r²SCAN+D3(BJ) gives W2SSeTe2 (P3m1) (+3% biaxial strain in the (0001) plane, other dimensions held) an energy relative to the unstrained cell of 24.66 meV/atom and a mean in-plane stress, positive in tension of 5.671 GPa.

PBE gives CuGaSSe (Cc) (+0.75% biaxial strain in the (001) plane) an energy relative to the unstrained cell of 0.613 meV/atom and a mean in-plane stress, positive in tension of 0.626 GPa.

PET-OMat-S (machine-learned potential) gives HfVO4 (P21, No. 4) ((010) in-plane biaxial strain of +2%) an energy relative to the unstrained cell of 7.248 meV/atom and a mean in-plane stress, positive in tension of 4.901 GPa.

rigid-ion Morse (force field) predicts that Sr2TiSnO6 (Fm-3m) (+2% biaxial strain in the (001) plane) has an energy relative to the unstrained cell of 8.411 meV/atom and a mean in-plane stress, positive in tension of 5.097 GPa.